Crystal, Case, Theory, Remark, "ΔE_seg for the most stable segregation site, bulk Cu substitutional reference (negative = attractive) [eV]"
Zr at the Σ7 (111) twist grain boundary in fcc Cu, one solute atom per 1.16 nm², r²SCAN, this method missed its lab check, -0.59